DFT results

Q: What does optB88-vdW give for the (010) surface of Y-Rh-Sn compound Y₂RhSn in P2₁/m, No. 11 (thickness t = 7.7 Å)?
A: The near-Fermi-level density of states (DOS, window half-width ≈ 0.2 eV) is 0.729 states/eV per atom.

Task: estimate the LDA result for the (110) surface of Ti-Ru-Rh-Zn compound TiRuRhZn in F-43m, No. 216 (thickness t = 10.6 Å).
Answer: near-Fermi-level density of states (DOS, window half-width ≈ 0.2 eV) 0.576 states/eV per atom

Task: estimate the HSE06 result for the (101) surface of Y5Sn3 in I4/mcm (10.8 Å film).
Answer: near-Fermi-level density of states (DOS, window half-width ≈ 0.2 eV) 0.645 states/eV per atom

Task: estimate the r²SCAN result for ordered Mg₀.₈Zn₀.₂Y in P4/mmm, No. 123.
Answer: near-Fermi-level density of states (DOS, window half-width ≈ 0.2 eV) 1.086 states/eV per atom

Q: What does HSE06 give for the (10-10) surface of La-Pd-Zn-Al compound La₃Pd₆Zn₂Al in P-3m1, No. 164 (thickness t = 4.9 Å)?
A: The near-Fermi-level density of states (DOS, window half-width ≈ 0.2 eV) is 0.367 states/eV per atom.

Task: estimate the r2SCAN+SOC result for the (100) surface of gold indium antimonide (Au₃InSb₂) in I4/mmm, No. 139 (thickness t = 5.9 Å) (remark: doubtful).
Answer: near-Fermi-level density of states (DOS, window half-width ≈ 0.2 eV) 0.447 states/eV per atom

Q: What does r2SCAN+rVV10 give for the (110) surface of Cr-Rh compound CrRh in P4/mmm, No. 123 (thickness t = 9.2 Å)?
A: The near-Fermi-level density of states (DOS, window half-width ≈ 0.2 eV) is 1.120 states/eV per atom, the electron spin polarization in an energy window around E_F is 58.76 % and the maximum spin magnetic moment on a single atom is 3.709 μB.

Q: What does r2SCAN+SOC give for the (10-10) surface of Ti4Ir3 in P63/m (12.9 Å film)?
A: The near-Fermi-level density of states (DOS, window half-width ≈ 0.2 eV) is 0.694 states/eV per atom.